According to r2SCAN, GeO4Pt in P2/m has a calculated VBM–CBM gap of 0.41 eV.
According to HSE06+D3, NiPS in Pbcn has a magnetic moment per atom of 0.00 μ_B/atom.
At the r²SCAN, from the optical spectrum level, GeS4SbTa2 in P-3m1 shows a Drude plasma frequency of 4.73 eV.
According to HSE06, Al2As3Ga in I-4m2 has a calculated VBM–CBM gap of 2.06 eV.